Calculated properties

At the spin-polarized r2SCAN+rVV10 on geometries relaxed without spin level, a shorted capacitor of tetragonal (P4mm) BaTiO3 (001) on SrO-ended SrRuO3(001) and under Al(001) (17 cation planes thick, ending in TiO2, cubic perovskite SrRuO3 and fcc Al strained to fit the film, abrupt single-domain model, polarized away from the top interface, reached by spontaneous reversal from the opposite polarity) (remark: the same calculation in HSE06 missed its lab check; an electrode reconstructed; carriers spilled into the film in r2SCAN+rVV10, so barriers and fields reflect a pinned band edge, not the interface) shows an electron Schottky barrier height with polarization pointing away from the interface of -0.29 eV, an electron Schottky barrier height with polarization pointing toward the interface of 0.04 eV, a depth of the valence-band maximum below the electrode Fermi level (P away from the interface) of 2.52 eV and a Φ_p (P pointing toward the interface) of 2.19 eV.